Within DFT-r2SCAN, the calcium gallium phosphide CaGa₂P₂ (space group P6₃/mmc) is found to have a D_calc of 3.83 g/cm³, an energy above the convex hull of competing phases of -34 meV per atom and a cohesive energy of the solid of 3.72 eV per atom. Measurements on CaGa2P2 (P63/mmc) find a density of 3.853 g/cm³ (hexagonal, single crystal, 200 K, X-ray density).
Within r2SCAN+U+rVV10, the tin vanadium oxide SnV₂O₄ (space group P2₁/c) is found to have a D_calc of 5.34 g/cm³.
Within r2SCAN+rVV10, Hg₂CdSeS₂ (space group Cmc2₁) is found to have a D_calc of 6.86 g/cm³, an energy above the convex hull of competing phases of 43 meV per atom and a cohesive energy of the solid of 2.33 eV per atom.
Ba2AgC (space group P1) was studied in DFT-r2SCAN (remark: the magnetic order is undecided), where its largest atomic magnetic moment equals 0.07 μB, its μ_0M_s equals 0.01 T and its absolute DOS spin polarization at EF equals 1 %.